First-principles data

* CaCl4 (P-1): PBEsol directional harmonic mean hole mass ⟨1/m_h*⟩⁻¹ 1.750 m_0, modulus of rigidity (Hill average) 7.39 GPa, Young's modulus (Voigt–Reuss–Hill average) 19.03 GPa, Poisson's ratio (Voigt–Reuss–Hill average) 0.288, polycrystalline longitudinal sound velocity 3.258 km/s
* Be4Na4As3P (Imm2): r2SCAN directional harmonic mean hole mass ⟨1/m_h*⟩⁻¹ 0.355 m_0, maximum zone-centre phonon frequency ω_max of the modelled cell 632.9 cm^-1, formation energy referenced to the P63/mmc phases of NaBeP and NaBeAs 3.215 meV/atom
* AuCaSrSb (F-43m): N12 (remark: doubtful: the gap is so narrow that the bands may be inverted) directional harmonic mean hole mass ⟨1/m_h*⟩⁻¹ 0.093 m_0
* AlNa2H5 (P4/mmm): r2SCAN directional harmonic mean hole mass ⟨1/m_h*⟩⁻¹ 0.927 m_0